Simulation summary

| formula | space group | case | functional | remark | result |
|---|---|---|---|---|---|
| RuScK2O6 | Fm-3m, cubic | neutral antisite scandium on the ruthenium sublattice, 40-atom simulation cell | mBEEF | - | D(E) averaged from about 0.4 eV below to about 0.4 eV above EF 0.526 states/eV per atom |
| TiNi2Te3 | P21/m | - | LDA | - | D(E) averaged from about 0.4 eV below to about 0.4 eV above EF 0.813 states/eV per atom |
| Ni3RhCa2Sb4 | C222, orthorhombic | palladium substitutional on nickel (4-fold site), 1 of 9 replaced | r²SCAN | - | D(E) averaged from about 0.4 eV below to about 0.4 eV above EF 0.549 states/eV per atom |
| YSc6Se8 | I4/mmm | Cl substituting for Se (6-fold site), 1 in 16 | r2SCAN+SOC | - | D(E) averaged from about 0.4 eV below to about 0.4 eV above EF 0.429 states/eV per atom |
| InRh4Ca2Sb3 | C222, orthorhombic | cadmium substitutional on antimony (5-fold site), 1 of 9 replaced | HSE | - | D(E) averaged from about 0.4 eV below to about 0.4 eV above EF 0.443 states/eV per atom |
| Sn3Ge2Se10 | P-3m1, trigonal | - | rVV10 | - | D(E) averaged from about 0.4 eV below to about 0.4 eV above EF 0.348 states/eV per atom |
| MoCr2 | P63/mmc | neutral C interstitial, 36-atom cell | LDA | - | D(E) averaged from about 0.4 eV below to about 0.4 eV above EF 1.212 states/eV per atom |
| ScHf2Pt2 | P4/mbm | Ti substituting for Sc, 1 in 6 | r²SCAN | - | D(E) averaged from about 0.4 eV below to about 0.4 eV above EF 0.886 states/eV per atom |
| Pt3TaTi2 | Imma, orthorhombic | niobium substitutional on titanium (next to 8 Pt, 2 Ta and 2 Ti), 1 of 12 replaced | r²SCAN | - | D(E) averaged from about 0.4 eV below to about 0.4 eV above EF 0.771 states/eV per atom |
| Ba2IrAgN | P4/mmm | - | GGA-PBEsol | - | D(E) averaged from about 0.4 eV below to about 0.4 eV above EF 0.381 states/eV per atom |
| Ti2MnPt2PdAl2 | P-4m2 | neutral Pt vacancy (next to 4 Al, 4 Pd and 4 Ti), 32-atom cell | optB88-vdW | - | D(E) averaged from about 0.4 eV below to about 0.4 eV above EF 0.504 states/eV per atom |
| NbTi2CN2 | I4/mmm, tetragonal | neutral carbon interstitial, 30-atom simulation cell | GGA-PBEsol | - | D(E) averaged from about 0.4 eV below to about 0.4 eV above EF 0.349 states/eV per atom |
| GaNi9Sc2 | P4/mmm, tetragonal | copper substitutional on nickel (site 3 of 4), 1 of 36 replaced | GGA-PBEsol | doubtful: two programs disagree under PBEsol | D(E) averaged from about 0.4 eV below to about 0.4 eV above EF 0.940 states/eV per atom; total spin moment ms of the cell 5.458 Bohr magnetons; largest single-site spin moment (m_max) 0.315 Bohr magnetons |
| Ga6NbTi | P4/mmm, tetragonal | neutral niobium-site vacancy, 32-atom simulation cell | r²SCAN | - | D(E) averaged from about 0.4 eV below to about 0.4 eV above EF 0.277 states/eV per atom |
| GaIr2Sr2Si | P4mm, tetragonal | neutral iridium-site vacancy, 24-atom simulation cell | GGA-PBEsol | - | D(E) averaged from about 0.4 eV below to about 0.4 eV above EF 0.515 states/eV per atom |
| Sc5SbTe5 | P-1 | - | MS-B86bl | - | D(E) averaged from about 0.4 eV below to about 0.4 eV above EF 0.405 states/eV per atom |
| ZnAgAuPt | P4mm, tetragonal | - | LDA | - | D(E) averaged from about 0.4 eV below to about 0.4 eV above EF 0.286 states/eV per atom |
| NbTi3Zr2N6 | P3m1, trigonal | - | HSE | - | D(E) averaged from about 0.4 eV below to about 0.4 eV above EF 0.313 states/eV per atom |
| Cu2GeSe3 | P31m, trigonal | bismuth substitutional on germanium, 1 of 6 replaced | r2SCAN+SOC | - | D(E) averaged from about 0.4 eV below to about 0.4 eV above EF 0.388 states/eV per atom |
| Cu5Pt7 | P4mm, tetragonal | silver substitutional on copper (site 3 of 5), doped with 5% silver | GGA-PBEsol | doubtful | D(E) averaged from about 0.4 eV below to about 0.4 eV above EF 1.054 states/eV per atom |
| Pt5Se8Te2 | P3m1 | neutral Pt-on-Te antisite (site 1 of 2), 45-atom cell | r²SCAN | - | D(E) averaged from about 0.4 eV below to about 0.4 eV above EF 0.239 states/eV per atom |
| Ti5C4O | R-3m, rhombohedral | chlorine substitutional on carbon (site 1 of 2), 1 of 16 replaced | GGA-PBEsol | - | D(E) averaged from about 0.4 eV below to about 0.4 eV above EF 0.319 states/eV per atom |
| Ni3Mn2Ge | R-3m, rhombohedral | neutral germanium-site vacancy, 24-atom simulation cell | r²SCAN | - | D(E) averaged from about 0.4 eV below to about 0.4 eV above EF 0.623 states/eV per atom; spin polarisation of the electronic states near the Fermi level -31.39 %; total spin moment ms of the cell 37.17 Bohr magnetons; largest single-site spin moment (m_max) 4.079 Bohr magnetons |
| FeMnGe | P31m, trigonal | silicon substitutional on germanium (next to 6 Fe and 3 Mn), 1 of 9 replaced | BEEF-vdW | - | D(E) averaged from about 0.4 eV below to about 0.4 eV above EF 0.751 states/eV per atom; spin polarisation of the electronic states near the Fermi level -32.44 %; total spin moment ms of the cell 42.92 Bohr magnetons; largest single-site spin moment (m_max) 3.072 Bohr magnetons |
| NbVGe2Sb2 | P4mm | - | LAK | - | D(E) averaged from about 0.4 eV below to about 0.4 eV above EF 0.245 states/eV per atom |
| Al4Co5Mn | P4/mmm, tetragonal | neutral aluminum-site vacancy (site 2 of 2), 40-atom simulation cell | r2SCAN+rVV10 | - | D(E) averaged from about 0.4 eV below to about 0.4 eV above EF 0.525 states/eV per atom; spin polarisation of the electronic states near the Fermi level 24.80 %; largest single-site spin moment (m_max) 3.207 Bohr magnetons |
| MoNbTa2Se8 | Imm2, orthorhombic | bromine substitutional on selenium (site 4 of 4), 1 of 16 replaced | rVV10 | - | D(E) averaged from about 0.4 eV below to about 0.4 eV above EF 0.555 states/eV per atom |
| La10Sn4O3 | I4/mmm | Al substituting for Sn (9-fold site), 1 in 8 | r2SCAN+SOC | - | D(E) averaged from about 0.4 eV below to about 0.4 eV above EF 0.840 states/eV per atom |
| ZrTi6Ge4 | C2/m | - | r2SCAN+D3(BJ)-ATM | - | D(E) averaged from about 0.4 eV below to about 0.4 eV above EF 0.902 states/eV per atom |
| Cu3MoTe4 | P-43m, cubic | iodine substitutional on tellurium, 1 of 16 replaced | SG4 | - | D(E) averaged from about 0.4 eV below to about 0.4 eV above EF 0.669 states/eV per atom |
| Ga2Rh4La3 | C2/m, monoclinic | neutral antisite rhodium on the gallium sublattice, 27-atom simulation cell | r2SCAN+SOC | - | D(E) averaged from about 0.4 eV below to about 0.4 eV above EF 0.608 states/eV per atom |
| L12 Fe3Ge | - | rhenium substitutional on iron, doped with 4.17% rhenium | GGA-PBEsol | - | D(E) averaged from about 0.4 eV below to about 0.4 eV above EF 0.906 states/eV per atom; spin polarisation of the electronic states near the Fermi level -46.32 %; total spin moment ms of the cell 50.36 Bohr magnetons; largest single-site spin moment (m_max) 2.292 Bohr magnetons |